compound & symmetry & method & remark & highest Γ-point phonon frequency [cm-1] \\
\hline
UPTe & I4/mmm, #139 & DFT (r2SCAN) & has imaginary modes; without LO-TO splitting & 325 \\